{"formula": "tetragonal AuBa₂Bi₃Pd₄", "sg": "P4̄m2", "case": "in the Ba₂Pd₄AuSb₃ lattice", "xc": "optPBE-vdW", "density of states within about 0.2 eV of the Fermi level [states/eV per atom]": 0.485}